According to mBEEF, tetragonal Fe₅Si₂Ge in I4/mmm (remark: doubtful: it includes the strain energy of another functional's geometry) has a mixing enthalpy with respect to Im-3m Fe₅Si₃ and Im-3m Fe₅Ge₃ of 4.028 meV/atom.